Calculated properties

formula & space group & method & V/N [Å³/atom] \\
\hline
LiO$_4$V$_3$ & Pm$\bar{3}$m, no. 221 & r2SCAN+U & 9.3 \\
Fe$_2$GaPt & P4/mmm, no. 123 & r²SCAN & 13.4 \\
AgO$_4$Ra$_3$ & Pmmm, no. 47 & r²SCAN & 20.6 \\
F$_3$KLi$_2$O$_3$W & R3, no. 146 & r2SCAN+rVV10 & 11.8 \\
Fe$_{24}$K$_{12}$O$_{41}$ & P2/m, no. 10 & r2SCAN+U & 12.6 \\
Br$_5$ClPdTl$_2$ & I4, no. 79 & r2SCAN+rVV10 & 28.5 \\
AsKMn$_4$Se$_3$ & Pmc2$_1$, no. 26 & r²SCAN & 25.8 \\
CoF$_6$K$_3$ & Fm$\bar{3}$m, no. 225 & r2SCAN+U & 15.7 \\
O$_6$Se$_2$Tc & Imm2, no. 44 & r2SCAN+rVV10 & 13.1 \\
CoH$_2$O$_2$ & P2$_1$2$_1$2$_1$, no. 19 & r2SCAN+rVV10 & 10.0 \\
Ca$_2$CdMg$_3$N$_4$ & P3m1, no. 156 & r2SCAN+rVV10 & 13.6 \\
Al$_2$F$_7$Rb & P4/mmm, no. 123 & HSE & 13.2 \\